DFT results

Cu2BeSiTe4(211) (space group I-42m, no. 121); r2SCAN+rVV10; surface energy per unit area: 0.55 J/m²
Y3Ga5O12 (space group Ia-3d), (100) surface; r2SCAN (remark: may be polar); surface energy per unit area: 2.07 J/m²
Sc3Rh2Hg3 (space group P-62m), (21-31) surface; r2SCAN; surface energy per unit area: 1.25 J/m²
CdSn2As2(01-12) (space group R-3m, no. 166); r2SCAN+rVV10; surface energy per unit area: 0.62 J/m²
Ni3IrGe4 (space group Pm), (101) surface, no spin; r2SCAN; surface energy per unit area: 1.62 J/m²
BaAg2Hg2O4(211) (space group P4/nbm, no. 125); r2SCAN; surface energy per unit area: 0.64 J/m²
Sb3O7F (space group Cmmm), (100) surface; r2SCAN; surface energy per unit area: 0.73 J/m²
FeCoPt2(111) (space group P4/mmm, no. 123); r2SCAN; surface energy per unit area: 1.96 J/m²
SnC6P2H18Cl4(11-1) (space group P2_1/c, no. 14); r2SCAN+rVV10; surface energy per unit area: 0.14 J/m²
Pt3Te2(0001) (space group P-3m1, no. 164); r2SCAN; surface energy per unit area: 0.07 J/m²
Cd2Si2Sb3P (space group C2), (30-1) surface; r2SCAN; surface energy per unit area: 0.56 J/m²
Sc7In8TiSe16(001) (space group C2/m, no. 12); r2SCAN; surface energy per unit area: 0.10 J/m²